DFT results

When CoIr₂PdSi₄ in No. 6 (at a pressure of 12 GPa) is calculated with r2SCAN meta-GGA, the volume is 13.1 Å³/atom.

We ran PBE0 on Li₆PBi in No. 187 (under biaxial strain of -0.75% in the (0001) plane) and found that its calculated band gap is 1.27 eV.